Relaxed structures from a DFT study of a Ga dangling bond (backed by three N) near the interface of SiO2 on the polar faces of Al0.25Ga0.75N

They can include metastable forms and reference structures, such as a clean host or a free molecule. Learned potentials proposed many of the starting structures, and made any amorphous part.

A reaction's end (Al20ClGa59H7N75O73Si33), relaxed in r2SCAN:
268
Lattice="11.4786 0 0 -0.4415 11.4701 0 0.8757 -0.6175 24.9292" pbc="T T T"
N 2.279 8.826 0.438
N 8.469 7.169 0.486
N 4.603 11.048 0.565
N 9.38 4.145 0.667
N 6.22 4.883 0.735
N 3.28 5.706 0.701
N 0.139 6.433 0.684
N 5.402 7.921 0.668
N 1.014 3.38 0.832
N 10.727 9.545 0.831
N 7.757 10.317 0.825
N 1.85 0.397 0.866
N 10.351 1.122 0.915
N 7.2 1.892 0.853
N 4.112 2.685 0.943
Ga 8.009 5.395 1.243
Ga 10.269 7.695 1.22
Ga 4.076 9.287 1.201
Ga 6.766 0.072 1.335
Ga 3.723 0.833 1.286
Ga 11.133 4.685 1.318
Ga 1.901 7.015 1.25
Ga 7.195 8.507 1.296
Al 1.025 10.046 1.267
Al 0.57 1.644 1.447
Ga 8.988 2.38 1.389
Ga 2.767 3.963 1.409
Al 5.001 6.164 1.364
Al 9.46 10.841 1.416
Ga 5.888 3.158 1.491
N 8.011 5.432 3.229
N 1.955 6.988 3.239
N 10.251 7.698 3.197
N 7.137 8.469 3.244
N 4.09 9.206 3.205
N 1.081 9.957 3.183
N 6.752 0.07 3.284
N 3.711 0.836 3.265
N 0.605 1.629 3.309
N 8.947 2.389 3.333
N 2.791 3.979 3.344
N 11.148 4.671 3.264
N 4.988 6.201 3.268
N 9.42 10.776 3.288
N 5.888 3.189 3.404
Ga 1.933 0.306 3.846
Ga 10.756 9.481 3.837
Ga 10.298 1.105 3.904
Ga 4.101 2.633 3.933
Ga 1.014 3.422 3.926
Ga 9.369 4.193 3.904
Al 6.299 4.957 3.915
Al 3.246 5.725 3.897
Ga 0.144 6.46 3.853
Ga 8.489 7.204 3.879
Al 5.406 7.97 3.858
Al 2.367 8.735 3.86
Ga 7.637 10.257 3.902
Ga 4.554 11 3.903
Ga 7.184 1.852 3.956
N 1.926 0.306 5.787
N 10.291 1.089 5.836
N 9.418 4.196 5.85
N 6.306 4.947 5.815
N 3.221 5.721 5.805
N 0.168 6.422 5.828
N 8.493 7.222 5.832
N 5.4 8.001 5.776
N 2.396 8.699 5.785
N 10.745 9.482 5.782
N 7.163 1.808 5.892
N 4.095 2.621 5.879
N 0.981 3.427 5.858
N 7.598 10.286 5.859
N 4.582 10.978 5.87
Ga 0.6 1.593 6.411
Ga 8.953 2.379 6.428
Al 11.158 4.669 6.431
Al 1.91 6.947 6.397
Ga 10.277 7.709 6.426
Al 4.127 9.229 6.446
Ga 1.038 9.989 6.399
Ga 9.405 10.756 6.424
Al 6.743 0.057 6.487
Ga 3.683 0.805 6.46
Ga 5.879 3.159 6.487
Ga 2.765 3.925 6.454
Ga 8.061 5.441 6.513
Ga 4.996 6.224 6.498
Ga 7.159 8.49 6.5
N 0.642 1.54 8.338
N 8.946 2.368 8.34
N 11.152 4.625 8.317
N 1.916 6.905 8.303
N 1.05 10.024 8.343
N 6.739 0.067 8.391
N 3.652 0.839 8.415
N 5.849 3.194 8.448
N 2.798 3.871 8.416
N 10.248 7.715 8.367
N 4.168 9.202 8.364
N 9.419 10.743 8.359
N 8.016 5.418 8.47
N 5.044 6.22 8.51
N 7.121 8.468 8.472
Ga 10.304 1.098 8.902
Al 4.116 2.608 8.935
Ga 0.094 6.422 8.913
Ga 2.367 8.711 8.88
Al 1.914 0.297 8.969
Ga 7.199 1.866 9.027
Ga 0.98 3.33 8.986
Ga 9.386 4.129 9.021
Ga 3.263 5.656 9.008
Ga 10.76 9.483 8.994
Ga 7.654 10.267 9.043
Al 6.309 4.92 9.142
Ga 8.491 7.218 9.108
Ga 4.537 11.013 9.062
Al 5.415 7.989 9.165
N 10.327 1.165 10.772
N 4.096 2.628 10.797
N 0.128 6.432 10.832
N 2.361 8.594 10.806
N 1.898 0.243 10.855
N 9.411 4.064 10.945
N 7.26 1.871 10.965
N 0.951 3.239 10.96
N 10.811 9.482 10.954
N 7.737 10.305 10.981
N 6.315 4.909 11.103
N 3.188 5.641 11.087
N 8.506 7.229 11.053
N 4.487 10.999 11.068
Al 1.842 6.886 11.192
N 5.341 8.056 11.157
Ga 2.717 3.787 11.357
Ga 9.566 10.867 11.442
Ga 3.633 0.909 11.54
Ga 11.176 4.633 11.504
Ga 1.133 9.935 11.482
Ga 6.78 0.095 11.599
Al 0.553 1.384 11.625
Al 9.029 2.302 11.55
Ga 5.856 3.055 11.597
Ga 8.166 5.392 11.679
Ga 10.307 7.711 11.701
Al 3.91 9.279 11.661
Ga 5.006 6.2 11.832
Ga 7.232 8.56 11.755
O 11.222 0.203 12.929
O 5.285 2.155 13.109
O 2.603 9.584 13.069
O 9.306 1.939 13.233
O 11.502 5.119 13.229
H 10.57 7.852 13.207
Cl 2.255 1.813 13.289
O 6.889 -0.101 13.366
O 8.818 5.338 13.366
O 7.445 8.902 13.542
O 5.004 6.052 13.658
Si 10.153 0.833 14.051
Si 10.203 5.262 14.178
Si 7.324 10.355 14.251
O 8.814 11.022 14.499
Si 5.379 2.507 14.68
Si 2.979 9.417 14.689
O 6.607 3.578 14.78
O 3.741 8.009 14.783
O 3.983 10.65 14.865
Si 4.295 6.507 15.038
O 3.957 3.158 15.105
O 10.237 3.98 15.161
O 10.27 6.551 15.193
O 10.996 1.492 15.27
O 2.99 5.546 15.317
O 5.697 1.272 15.681
O 1.295 3.451 15.658
O 6.506 10.33 15.662
Si 2.808 4.013 15.841
O 1.821 9.45 15.809
Si 5.566 -0.326 15.898
Si 11.239 2.978 15.908
O 7.936 5.62 15.95
H 2.406 1.014 16.107
Si 7.307 4.118 16.123
Si 9.114 6.707 16.303
O 5.225 6.553 16.396
O 8.712 8.286 16.464
O 8.298 2.992 16.72
O 10.936 9.735 16.669
H 2.707 0.957 16.782
O 6.12 4.261 17.23
Si 0.963 9.41 17.189
Si 9.479 9.441 17.318
O 3.107 3.924 17.404
O 4.58 10.754 17.366
O 10.784 2.97 17.482
O 8.584 10.771 17.561
Si 5.74 5.751 17.738
O 9.636 6.271 17.776
Si 9.243 2.94 18.039
O 1.048 7.961 17.95
O 1.453 10.54 18.272
O 7.074 6.278 18.54
Si 3.22 4.694 18.798
O 4.533 5.653 18.807
O 9.847 8.942 18.825
Si 5.315 -0.343 18.909
Si 8.463 0.063 18.898
O 8.984 1.585 18.863
Si 8.597 5.787 18.926
O 6.876 0.005 19.013
O 8.807 4.176 19.01
O 1.918 5.626 18.998
O 4.504 1.027 19.215
Si 1.425 7.13 19.309
Si 1.66 -0.335 19.779
O 4.454 9.841 19.822
O 3.36 3.502 19.865
O 2.063 1.224 19.966
O 2.653 7.903 20.012
Si 3.53 1.927 20.148
Si 9.919 9.861 20.164
O 8.597 10.777 20.219
O 11.154 10.9 20.171
O 9.012 6.462 20.325
O 11.654 6.937 20.341
Si 3.28 9.199 20.741
O 2.127 10.333 20.852
Si 10.249 7.154 21.099
O 10.039 8.747 21.313
O 4.229 1.935 21.603
O 5.784 -0.216 22.055
O 3.649 8.73 22.262
Si 5.207 1.168 22.611
O 10.153 6.495 22.612
O 6.147 8.636 23.135
O 5.354 4.212 23.198
O 1.576 7.291 23.206
O 11.474 4.256 23.265
O 2.746 4.689 23.326
O 6.404 1.944 23.392
O 10.181 1.904 23.363
O 8.769 4.1 23.358
O 7.396 6.254 23.38
O 8.185 -0.562 23.545
O 1.54 0.869 23.485
O 4.661 6.617 23.521
Si 2.692 8.377 23.546
Ga 5.997 10.376 23.491
O 8.716 8.33 23.555
O 10.32 10.345 23.609
Ga 7.007 3.723 23.718
Ga 1.179 5.561 23.657
Si 8.951 6.748 23.678
O 1.947 9.838 23.688
O 4.127 0.586 23.755
Si 10.194 3.45 23.777
Si 4.195 5.076 23.825
Si 6.14 7.235 23.816
Ga 11.269 0.587 23.864
Si 2.69 -0.082 24.036
Si 8.844 9.857 23.984
H 1.92 2.748 24.736
H 11.551 9.021 24.739
H 8.034 1.248 24.757
H 5.099 2.116 24.86

A reaction's end (Al20ClGa59H7N75O73Si33), relaxed in r2SCAN:
268
Lattice="11.4786 0 0 -0.4415 11.4701 0 0.8757 -0.6175 24.9292" pbc="T T T"
N 2.28 8.826 0.438
N 8.47 7.169 0.486
N 4.603 11.048 0.565
N 9.38 4.145 0.667
N 6.221 4.883 0.735
N 3.28 5.706 0.701
N 0.14 6.433 0.684
N 5.403 7.921 0.668
N 1.014 3.38 0.832
N 10.727 9.546 0.832
N 7.758 10.317 0.826
N 1.85 0.398 0.866
N 10.351 1.123 0.916
N 7.2 1.893 0.854
N 4.112 2.685 0.943
Ga 8.009 5.395 1.243
Ga 10.269 7.695 1.22
Ga 4.076 9.287 1.202
Ga 6.766 0.072 1.335
Ga 3.724 0.833 1.287
Ga 11.134 4.685 1.318
Ga 1.902 7.015 1.251
Ga 7.195 8.508 1.296
Al 1.026 10.046 1.267
Al 0.57 1.644 1.448
Ga 8.988 2.38 1.389
Ga 2.767 3.963 1.409
Al 5.001 6.164 1.364
Al 9.461 10.842 1.417
Ga 5.888 3.158 1.491
N 8.011 5.432 3.23
N 1.956 6.988 3.24
N 10.252 7.698 3.197
N 7.138 8.469 3.244
N 4.09 9.207 3.206
N 1.081 9.957 3.183
N 6.753 0.07 3.285
N 3.711 0.836 3.265
N 0.605 1.629 3.309
N 8.948 2.389 3.333
N 2.791 3.979 3.345
N 11.149 4.671 3.264
N 4.989 6.202 3.268
N 9.42 10.776 3.288
N 5.888 3.19 3.404
Ga 1.934 0.306 3.846
Ga 10.757 9.481 3.838
Ga 10.298 1.105 3.905
Ga 4.101 2.633 3.934
Ga 1.014 3.422 3.927
Ga 9.369 4.193 3.905
Al 6.299 4.957 3.916
Al 3.247 5.725 3.897
Ga 0.144 6.461 3.854
Ga 8.489 7.204 3.879
Al 5.406 7.971 3.859
Al 2.368 8.735 3.861
Ga 7.638 10.257 3.903
Ga 4.555 11.001 3.904
Ga 7.185 1.852 3.956
N 1.926 0.307 5.788
N 10.292 1.089 5.836
N 6.306 4.947 5.815
N 3.221 5.721 5.806
N 0.169 6.422 5.829
N 8.494 7.222 5.833
N 5.401 8.001 5.776
N 2.397 8.699 5.786
N 10.746 9.482 5.782
N 7.164 1.809 5.893
N 4.095 2.621 5.879
N 0.982 3.427 5.859
N 9.419 4.196 5.85
N 7.598 10.286 5.859
N 4.583 10.978 5.871
Ga 0.601 1.593 6.412
Ga 8.954 2.379 6.428
Al 11.159 4.669 6.431
Al 1.911 6.947 6.398
Ga 10.278 7.709 6.427
Al 4.128 9.23 6.446
Ga 1.039 9.989 6.399
Ga 9.405 10.756 6.425
Al 6.744 0.057 6.488
Ga 3.684 0.805 6.461
Ga 5.88 3.159 6.487
Ga 2.766 3.925 6.454
Ga 8.062 5.441 6.513
Ga 4.997 6.224 6.499
Ga 7.16 8.49 6.5
N 0.642 1.54 8.338
N 8.947 2.368 8.34
N 11.153 4.625 8.318
N 1.916 6.905 8.303
N 1.051 10.024 8.343
N 6.739 0.067 8.391
N 3.652 0.839 8.416
N 5.849 3.194 8.448
N 2.798 3.871 8.416
N 10.249 7.715 8.367
N 4.169 9.202 8.364
N 9.42 10.743 8.36
N 8.016 5.418 8.47
N 5.045 6.22 8.51
N 7.122 8.468 8.473
Ga 10.304 1.098 8.902
Al 4.117 2.608 8.935
Ga 0.095 6.422 8.914
Ga 2.367 8.711 8.881
Al 1.915 0.297 8.97
Ga 7.199 1.866 9.027
Ga 0.98 3.33 8.987
Ga 9.387 4.129 9.021
Ga 3.263 5.656 9.008
Ga 10.761 9.483 8.995
Ga 7.655 10.267 9.044
Al 6.309 4.92 9.142
Ga 8.491 7.218 9.109
Ga 4.538 11.013 9.062
Al 5.415 7.989 9.166
N 10.328 1.165 10.773
N 4.097 2.628 10.797
N 0.129 6.432 10.833
N 2.362 8.594 10.806
N 1.899 0.243 10.855
N 9.411 4.064 10.946
N 7.26 1.871 10.966
N 0.951 3.239 10.96
N 10.812 9.482 10.955
N 7.738 10.305 10.982
N 6.315 4.908 11.104
N 3.188 5.641 11.087
N 8.506 7.229 11.054
N 4.487 10.999 11.069
Al 1.843 6.886 11.192
N 5.342 8.056 11.157
Ga 2.717 3.787 11.358
Ga 9.567 10.867 11.442
Ga 3.633 0.91 11.541
Ga 11.176 4.632 11.505
Ga 1.135 9.936 11.485
Ga 6.78 0.095 11.6
Al 0.554 1.384 11.625
Al 9.03 2.302 11.55
Ga 5.857 3.055 11.597
Ga 8.167 5.392 11.68
Ga 10.308 7.711 11.702
Al 3.91 9.279 11.66
Ga 5.006 6.199 11.832
Ga 7.232 8.56 11.756
O 11.223 0.204 12.93
O 5.285 2.154 13.109
O 2.599 9.588 13.068
O 9.307 1.939 13.234
O 11.502 5.118 13.23
H 10.57 7.852 13.208
Cl 2.256 1.813 13.289
O 6.89 -0.101 13.367
O 8.818 5.338 13.366
O 7.444 8.902 13.543
O 5.004 6.05 13.658
Si 10.153 0.833 14.052
Si 10.203 5.262 14.178
Si 7.324 10.355 14.251
O 8.815 11.021 14.499
Si 5.379 2.507 14.68
Si 2.977 9.418 14.687
O 6.608 3.577 14.779
O 3.737 8.007 14.776
O 3.985 10.647 14.862
Si 4.292 6.507 15.036
O 3.957 3.159 15.104
O 10.237 3.98 15.161
O 10.269 6.551 15.193
O 10.996 1.491 15.271
O 2.988 5.545 15.316
O 5.695 1.271 15.68
O 1.295 3.449 15.659
O 6.507 10.332 15.663
Si 2.807 4.013 15.841
O 1.822 9.451 15.809
Si 5.566 -0.327 15.897
Si 11.238 2.978 15.909
O 7.934 5.621 15.949
H 2.403 1.013 16.115
Si 7.306 4.119 16.122
Si 9.113 6.708 16.302
O 5.221 6.555 16.395
O 8.711 8.287 16.463
O 8.297 2.993 16.72
O 10.937 9.734 16.667
H 2.715 0.959 16.785
O 6.118 4.263 17.228
Si 0.962 9.409 17.189
Si 9.479 9.441 17.317
O 3.107 3.925 17.404
O 4.577 10.753 17.364
O 10.783 2.971 17.482
O 8.585 10.772 17.559
Si 5.738 5.752 17.737
O 9.635 6.271 17.775
O 1.048 7.96 17.949
Si 9.241 2.941 18.039
O 1.451 10.539 18.272
O 7.073 6.279 18.539
Si 3.219 4.694 18.797
O 4.532 5.654 18.807
O 9.847 8.943 18.823
Si 5.314 -0.343 18.907
Si 8.462 0.063 18.896
O 8.981 1.586 18.862
Si 8.595 5.788 18.925
O 6.875 0.003 19.01
O 8.805 4.176 19.01
O 1.917 5.625 18.999
O 4.503 1.027 19.213
Si 1.424 7.129 19.309
Si 1.658 -0.335 19.779
O 4.452 9.842 19.822
O 3.36 3.502 19.864
O 2.063 1.223 19.966
O 2.652 7.903 20.011
Si 3.53 1.927 20.147
Si 9.918 9.861 20.163
O 8.595 10.777 20.217
O 11.153 10.901 20.171
O 9.01 6.463 20.324
O 11.653 6.938 20.34
Si 3.279 9.198 20.741
O 2.125 10.331 20.852
Si 10.247 7.155 21.099
O 10.038 8.748 21.312
O 4.229 1.935 21.602
O 5.785 -0.216 22.055
O 3.648 8.73 22.262
Si 5.208 1.168 22.611
O 10.152 6.495 22.611
O 6.147 8.637 23.136
O 5.354 4.212 23.198
O 1.576 7.292 23.206
O 11.474 4.257 23.265
O 2.746 4.689 23.326
O 6.404 1.944 23.392
O 10.182 1.904 23.363
O 8.769 4.1 23.358
O 7.396 6.254 23.38
O 8.185 -0.561 23.545
O 1.541 0.869 23.485
O 4.661 6.618 23.522
Si 2.692 8.377 23.547
Ga 5.997 10.377 23.491
O 8.716 8.33 23.555
O 10.321 10.345 23.609
Ga 7.008 3.723 23.718
Ga 1.179 5.561 23.657
Si 8.951 6.748 23.678
O 1.947 9.838 23.689
O 4.127 0.585 23.755
Si 10.195 3.451 23.777
Si 4.195 5.077 23.825
Si 6.14 7.235 23.817
Ga 11.27 0.587 23.865
Si 2.69 -0.082 24.036
Si 8.844 9.857 23.984
H 1.921 2.748 24.736
H 11.552 9.021 24.739
H 8.035 1.248 24.758
H 5.1 2.116 24.86

A reaction's end (Al20ClGa59H7N75O73Si33), relaxed in r2SCAN:
268
Lattice="11.4786 0 0 -0.4415 11.4701 0 0.8757 -0.6175 24.9292" pbc="T T T"
N 2.278 8.847 0.431
N 8.472 7.192 0.487
N 4.606 11.063 0.556
N 9.378 4.166 0.656
N 6.222 4.904 0.725
N 3.281 5.727 0.688
N 0.139 6.453 0.672
N 5.407 7.94 0.656
N 7.198 1.913 0.843
N 1.013 3.401 0.822
N 10.726 9.565 0.823
N 7.759 10.334 0.81
N 1.843 0.412 0.866
N 10.35 1.144 0.908
N 4.109 2.709 0.937
Ga 8.009 5.415 1.234
Ga 1.901 7.034 1.237
Ga 10.27 7.714 1.212
Ga 4.077 9.304 1.189
Ga 6.768 0.092 1.32
Ga 3.723 0.853 1.268
Ga 11.131 4.705 1.305
Ga 7.195 8.528 1.288
Al 1.022 10.064 1.264
Al 0.568 1.666 1.44
Ga 8.984 2.401 1.377
Ga 2.764 3.987 1.399
Al 5.001 6.185 1.353
Al 9.459 10.862 1.404
Ga 5.887 3.179 1.481
N 8.005 5.453 3.22
N 1.951 7.01 3.227
N 10.247 7.719 3.188
N 7.131 8.492 3.232
N 4.085 9.228 3.192
N 1.075 9.98 3.178
N 6.747 0.095 3.27
N 3.705 0.861 3.252
N 0.6 1.655 3.301
N 8.939 2.415 3.321
N 2.785 4.004 3.333
N 11.143 4.694 3.251
N 4.984 6.224 3.258
N 9.413 10.8 3.276
N 5.882 3.213 3.393
Ga 1.929 0.332 3.833
Ga 0.14 6.481 3.84
Al 5.4 7.993 3.846
Al 2.363 8.757 3.847
Ga 10.748 9.503 3.824
Ga 10.29 1.131 3.886
Ga 7.176 1.876 3.945
Ga 4.095 2.658 3.922
Ga 1.01 3.451 3.915
Ga 9.365 4.218 3.895
Al 6.293 4.979 3.906
Al 3.242 5.748 3.888
Ga 8.482 7.226 3.864
Ga 7.628 10.281 3.886
Ga 4.548 11.025 3.887
N 1.916 0.336 5.778
N 10.277 1.121 5.816
N 0.975 3.459 5.847
N 9.413 4.224 5.843
N 6.297 4.969 5.806
N 3.212 5.746 5.798
N 0.161 6.443 5.815
N 8.48 7.243 5.816
N 5.391 8.026 5.761
N 2.387 8.726 5.771
N 10.73 9.506 5.769
N 7.58 10.313 5.84
N 7.148 1.836 5.883
N 4.084 2.652 5.869
N 4.57 11.005 5.854
Ga 3.679 0.837 6.446
Ga 0.585 1.629 6.386
Ga 8.938 2.409 6.414
Al 11.152 4.693 6.429
Al 1.901 6.974 6.382
Ga 10.265 7.724 6.4
Al 4.12 9.257 6.429
Ga 1.026 10.015 6.374
Ga 9.385 10.788 6.392
Al 6.728 0.084 6.474
Ga 5.864 3.185 6.488
Ga 2.757 3.952 6.455
Ga 8.05 5.464 6.503
Ga 4.99 6.249 6.486
Ga 7.15 8.515 6.482
N 0.617 1.584 8.309
N 8.925 2.401 8.325
N 11.149 4.649 8.323
N 1.902 6.943 8.285
N 10.229 7.723 8.338
N 4.158 9.23 8.347
N 1.024 10.054 8.323
N 9.385 10.783 8.323
N 6.714 0.096 8.376
N 3.642 0.874 8.4
N 2.786 3.904 8.424
N 5.828 3.221 8.455
N 8.002 5.439 8.462
N 5.039 6.246 8.49
N 7.114 8.493 8.452
Al 1.895 0.346 8.905
Ga 10.284 1.132 8.875
Ga 0.089 6.452 8.906
Ga 2.36 8.745 8.852
Ga 10.704 9.503 8.918
Ga 7.182 1.89 9.018
Al 4.097 2.636 8.958
Ga 0.974 3.352 9.001
Ga 9.375 4.156 9.014
Ga 3.253 5.703 8.997
Ga 7.626 10.297 9.021
Al 6.295 4.949 9.142
Ga 8.475 7.237 9.095
Al 5.409 8.012 9.146
Ga 4.516 11.038 9.063
N 10.306 1.2 10.743
N 1.856 0.295 10.777
N 4.064 2.653 10.833
N 0.127 6.467 10.828
N 2.331 8.674 10.794
N 9.408 4.09 10.941
N 10.722 9.499 10.87
N 7.246 1.894 10.955
N 0.962 3.247 11
N 3.184 5.722 11.034
N 8.493 7.245 11.041
N 7.701 10.335 10.958
N 6.306 4.939 11.116
N 5.348 8.071 11.12
N 4.459 11.014 11.062
Al 1.834 6.958 11.204
Ga 1.027 9.986 11.218
Ga 2.719 3.875 11.358
Ga 9.517 10.903 11.405
Al 9.015 2.327 11.539
Ga 11.174 4.66 11.495
Ga 6.745 0.121 11.596
Ga 3.597 0.907 11.557
Al 0.53 1.388 11.607
Ga 5.848 3.082 11.596
Ga 8.169 5.416 11.689
Ga 10.285 7.738 11.684
Ga 7.22 8.584 11.73
Al 3.93 9.269 11.692
Ga 4.995 6.245 11.835
O 11.171 0.198 12.877
O 5.35 2.201 13.128
O 9.296 1.961 13.223
O 11.566 5.139 13.219
H 10.565 7.905 13.184
O 2.956 9.208 13.193
H 2.871 4.066 13.335
H 2.157 4.34 13.274
O 6.864 -0.115 13.358
Cl 2.347 1.34 13.409
O 8.889 5.357 13.359
O 7.459 8.909 13.516
O 4.921 6.14 13.67
Si 10.139 0.839 14.027
Si 10.267 5.265 14.182
Si 7.317 10.353 14.238
O 8.797 11.041 14.49
Si 5.448 2.501 14.703
O 6.666 3.577 14.844
Si 3.135 9.308 14.814
O 3.965 10.672 14.982
O 4.013 3.133 15.122
O 10.335 3.968 15.146
O 11.038 1.475 15.218
Si 4.392 6.471 15.168
O 10.337 6.538 15.211
O 3.951 8.012 15.28
O 3.074 5.519 15.457
O 1.387 3.392 15.641
O 5.772 1.267 15.697
O 6.523 10.308 15.658
O 1.822 9.379 15.768
Si 5.607 -0.324 15.944
Si 11.32 2.94 15.882
Si 2.883 3.964 15.909
O 8.061 5.516 16.017
Si 7.42 4.021 16.191
Si 9.197 6.652 16.344
O 5.429 6.327 16.427
O 8.742 8.216 16.495
O 8.438 2.881 16.715
O 10.951 9.694 16.689
Si 1 9.394 17.165
Si 9.501 9.381 17.343
O 6.296 4.104 17.37
O 4.683 10.786 17.436
O 10.909 2.913 17.464
O 3.17 3.808 17.467
O 8.588 10.698 17.597
Si 5.88 5.604 17.82
O 9.754 6.236 17.81
Si 9.378 2.86 18.043
O 1.098 7.981 17.995
O 1.506 10.576 18.191
O 7.195 6.178 18.617
Si 3.282 4.65 18.826
O 4.633 5.552 18.843
O 9.868 8.871 18.845
Si 8.533 0.023 18.942
O 9.14 1.514 18.884
O 2.006 5.628 18.948
Si 5.395 -0.314 18.978
O 8.956 4.103 19.008
Si 8.733 5.714 18.961
O 6.95 0.059 19.102
O 4.563 1.042 19.288
Si 1.516 7.12 19.318
Si 1.703 -0.35 19.715
O 3.356 3.5 19.938
O 4.535 9.85 19.864
O 2.089 1.206 19.952
O 2.768 7.868 20.012
O 11.199 10.865 20.099
Si 3.54 1.921 20.187
Si 9.982 9.809 20.166
O 8.654 10.714 20.257
O 9.149 6.381 20.363
O 11.775 6.894 20.384
Si 3.339 9.192 20.738
O 2.154 10.295 20.786
Si 10.362 7.119 21.13
O 10.155 8.713 21.324
O 4.194 1.934 21.663
O 5.796 -0.192 22.058
O 3.666 8.761 22.28
Si 5.211 1.178 22.635
O 10.22 6.501 22.661
O 6.175 8.65 23.119
O 5.362 4.23 23.185
O 1.585 7.308 23.198
O 8.777 4.113 23.342
O 11.496 4.245 23.261
O 2.752 4.715 23.313
O 10.178 1.915 23.358
O 6.405 1.962 23.408
O 7.422 6.274 23.373
O 8.191 -0.543 23.537
O 1.552 0.894 23.482
O 4.68 6.635 23.508
Si 2.69 8.4 23.544
O 8.745 8.35 23.527
Ga 6.005 10.385 23.484
Ga 1.179 5.576 23.644
O 10.329 10.369 23.598
Ga 7.015 3.745 23.71
Si 8.977 6.771 23.677
O 1.934 9.856 23.677
O 4.144 0.571 23.782
Si 10.199 3.463 23.766
Si 4.203 5.097 23.81
Si 6.158 7.25 23.803
Ga 11.278 0.609 23.855
Si 2.689 -0.069 24.037
Si 8.852 9.877 23.968
H 8.031 1.271 24.747
H 1.919 2.768 24.726
H 11.554 9.04 24.731
H 5.102 2.148 24.856
